With DFT-r2SCAN, we obtain for NiV₆Si in Pm3̄, No. 200 a ΔE_f of -0.31 eV/atom.